Computed values

## orthorhombic Ti3SnO8 (Immm)
hybrid DFT (HSE06) results
remark: doubtful: the cell and its end members may not have kept one structure
mixing enthalpy with respect to P42/mnm SnO2 and P42/mnm TiO2: 26.75 meV atom⁻¹